First-principles data

HSE06 ΔSCF on r²SCAN+rVV10 geometries run on a-SiO2 (4.1 OH/nm²), O atom (in a molecule with no bond to the surface; bonded to 2 H; accepting an H bond from O, donating an H bond to O) of intact adsorbed H2O, at a coverage of 0.69/nm² (remark: not checked against measurements; one small patch, and a learned potential made the glass; the surface is metastable, as it has a lower form) finished: O 1s binding energy shift relative to O bonded to 2 H in gas-phase H2O = -0.73 eV
HSE06 ΔSCF on r²SCAN geometries run on InGaZnO4 in the amorphous phase, O atom (neighbours Zn at 2.07 Å (which has 4 O), In at 2.20 Å (5 O), In at 2.29 Å (5 O), In at 2.36 Å (5 O); 2.4 Å from the defect) at an O vacancy holding one H (charge -1; as H on metal; the missing O was bonded to 3 In; nearest metals In at 1.9 Å, In at 2.0 Å, In at 2.2 Å, Zn at 3.0 Å and In at 3.1 Å) (remark: not checked against measurements; a learned potential made the glass; it may ionize in a larger cell; metals trap two of the electrons, and in HSE06 such forms are almost never as stable as charge +1; without the cell's charged background, about 0.2 eV higher per unit of positive charge) finished: E_B(O 1s) − ⟨E_B(O 1s, defect-free film)⟩ = -0.65 eV
r²SCAN ΔSCF on r²SCAN+rVV10 geometries run on hydroxylated α-Al2O3(0001) surface with 15.3 bridging OH groups per nm², O atom (in a molecule with no bond to the surface; bonded to H and C; donating an H bond to O) of intact adsorbed acetic acid, at a coverage of 0.73/nm² (remark: not checked against measurements) finished: ΔBE(O 1s) vs. O bonded to H and C in AcOH(g) = -2.55 eV, initial-state part of the O 1s shift (relative to O bonded to H and C in gaseous AcOH) = -1.09 eV, final-state (screening) part of the O 1s shift (relative to O bonded to H and C in gaseous AcOH) = -1.46 eV
r²SCAN ΔSCF run on amorphous In-Ga-Zn oxide (In:Ga:Zn = 2:1:1), O atom (neighbours Zn at 1.96 Å (which has 4 O), Zn at 1.98 Å (4 O), In at 2.25 Å (5 O), In at 2.29 Å (6 O); 2.46 Å from the defect) at interstitial H (charge -1; as H on metal; nearest metals Zn at 1.6 Å, In at 2.1 Å, Ga at 2.7 Å, Zn at 2.8 Å and In at 3.2 Å) (remark: not checked against measurements; a learned potential made the glass; usually not the lowest form at this charge; without the cell's charged background, about 0.2 eV higher per unit of positive charge) finished: E_B(O 1s) − ⟨E_B(O 1s, defect-free film)⟩ = -0.34 eV
HSE06 ΔSCF on r²SCAN geometries run on a-In–Ga–Zn–O with cation ratio In:Ga:Zn = 5:1:6, O atom (of a hydroxyl; neighbours Zn at 2.03 Å (which has 4 O), In at 2.29 Å (5 O); H at 0.988 Å; 0.99 Å from the defect) at interstitial H (charge -1; as a hydroxyl; nearest metals In at 2.6 Å, Zn at 2.6 Å, In at 2.7 Å, Zn at 2.7 Å and In at 2.8 Å) (remark: a learned potential made the glass; the structure isn't a minimum in HSE06; it may ionize in a larger cell; metals trap two of the electrons, and in HSE06 such forms are almost never as stable as charge +1; without the cell's charged background, about 0.2 eV higher per unit of positive charge) finished: E_B(O 1s) − ⟨E_B(O 1s, defect-free film)⟩ = 0.49 eV
LAK ΔSCF on r²SCAN geometries run on a-In–Ga–Zn–O with cation ratio In:Ga:Zn = 1:1:4, O atom (of a hydroxyl; neighbours Ga at 1.89 Å (which has 4 O), Zn at 2.05 Å (3 O), Zn at 2.26 Å (5 O); H at 0.976 Å; 0.98 Å from the defect) at interstitial H (charge -1; as a hydroxyl; nearest metals Zn at 2.4 Å, Zn at 2.5 Å, Ga at 2.5 Å, Ga at 2.8 Å and In at 3.2 Å) (remark: a learned potential made the glass; it may ionize in a larger cell; metals trap two of the electrons, and in HSE06 such forms are almost never as stable as charge +1; includes a lasting rearrangement of the glass; without the cell's charged background, about 0.2 eV higher per unit of positive charge) finished: E_B(O 1s) − ⟨E_B(O 1s, defect-free film)⟩ = 1.59 eV
HSE06 ΔSCF on r²SCAN+rVV10 geometries run on hydroxylated monoclinic HfO2(-111) surface (2.3 terminal OH/nm², 2.3 bridging OH/nm²), O atom (in ClHHfO; bonded to H and Hf, and to Hf of the surface) of the adsorbed product of the step (O)2HfCl2* + H2O → (O)2HfCl(OH)* + HCl (earlier: HfCl4 binds at O-H and loses Cl as HCl, then the grafted group loses Cl as HCl to another O-H), at a coverage of 0.76/nm² (remark: not checked against measurements; the product may have lower forms) finished: O 1s binding energy shift relative to O bonded to 2 H in gas-phase H2O = -2.46 eV
r²SCAN ΔSCF run on In2O3 in the amorphous phase, O atom (neighbours In at 2.02 Å (which has 4 O), In at 2.06 Å (6 O), In at 2.10 Å (5 O); 2.45 Å from the defect) at an O vacancy holding one H (charge +1; as H on metal; the missing O was bonded to 4 In; nearest metals In at 2.0 Å, In at 2.5 Å, In at 2.6 Å, In at 3.0 Å and In at 3.7 Å) (remark: not checked against measurements; a learned potential made the glass; without the cell's charged background, about 0.2 eV higher per unit of positive charge) finished: E_B(O 1s) − ⟨E_B(O 1s, defect-free film)⟩ = 0.34 eV
LAK ΔSCF on r²SCAN geometries run on Ga2O3 in the amorphous phase, O atom (neighbours Ga at 1.90 Å (which has 4 O), Ga at 1.91 Å (4 O), Ga at 1.96 Å (5 O); 2.48 Å from the defect) at an O vacancy (charge +2; the missing O was bonded to 3 Ga; nearest metals Ga at 2.3 Å, Ga at 2.4 Å, Ga at 2.7 Å, Ga at 3.0 Å and Ga at 3.3 Å) (remark: not checked against measurements; a learned potential made the glass; without the cell's charged background, about 0.2 eV higher per unit of positive charge) finished: E_B(O 1s) − ⟨E_B(O 1s, defect-free film)⟩ = 0.54 eV
HSE06 ΔSCF on r²SCAN geometries run on a-In–Ga–Zn–O with cation ratio In:Ga:Zn = 1:1:2, O atom (neighbours Ga at 1.91 Å (which has 5 O), Zn at 2.08 Å (4 O), Zn at 2.09 Å (4 O), In at 2.21 Å (6 O); 2.25 Å from the defect) at an O vacancy (charge +2; the missing O was bonded to 1 In, 1 Ga and 2 Zn; nearest metals Zn at 1.7 Å, In at 2.3 Å, Ga at 2.5 Å, Zn at 3.1 Å and Zn at 3.3 Å) (remark: not checked against measurements; a learned potential made the glass; includes a lasting rearrangement of the glass; without the cell's charged background, about 0.2 eV higher per unit of positive charge) finished: E_B(O 1s) − ⟨E_B(O 1s, defect-free film)⟩ = 0.24 eV
HSE06 ΔSCF on r²SCAN+rVV10 geometries run on chlorine-passivated Si(100)-2×1 surface with a single Cl on every dimer atom, O atom (bonded to Ru; one of 2 alike) of intact adsorbed RuO4, at a coverage of 0.85/nm² (remark: not checked against measurements; at best metastable, as a reacted form is lower; a bond of the surface opens; less sure, as electrons probably drifted into a level that the hole pulls down) finished: O 1s binding energy minus that of O bonded to Ru in gaseous RuO4 = -2.74 eV
HSE06 ΔSCF on r²SCAN+rVV10 geometries run on clean GaN(10-10) surface, O atom (in ClMoO2; bonded to Mo, and to Ga of the surface) of the adsorbed product of the step MoO2Cl2 → MoO2Cl* + Cl*, at a coverage of 1.01/nm² (remark: not checked against measurements; the product may have lower forms; less sure, as electrons probably drifted into a level that the hole pulls down) finished: O 1s binding energy minus that of O bonded to Mo in gaseous MoO2Cl2 = -2.77 eV